Calculated properties

compound	symmetry	case	theory	remark	result
AlPdFeHf	I-4m2	Ni_Al, 1 in 8	PET-OMat-S (machine-learned potential)	-	energy of substitution 1.23 eV
In5Te2SeS2	C2/m	S_i[0], 30-atom cell, from the pure elements	BEEF-vdW	doubtful: it includes the strain energy of another functional's geometry	formation enthalpy 1.19 eV